Crystal & Theory & Remark & Log10 of the forward rate constant in s⁻¹ (200 °C) & Log10 of the forward rate constant in s⁻¹ (300 °C) & Log10 of the forward rate constant in s⁻¹ (400 °C) & Log10 of the backward rate constant in s⁻¹ (300 °C, per site at unit coverages) \\
\hline
CH2CCHC(CH2)O(a) → CH2CCHCCH2(a) + O(a) on the Mo(111) facet & harmonic transition-state theory on r2SCAN+rVV10//rev-vdW-DF2 & the same calculation in rev-vdW-DF2 missed its lab check on barriers & 3.0 & 4.8 & 6.1 & -0.9 \\
dissociation step *RuO(OH) → *RuO + *OH on the (0001) facet of Ru & harmonic transition-state theory on RPBE//rev-vdW-DF2 & - & 5.1 & 6.5 & 7.4 & 6.8 \\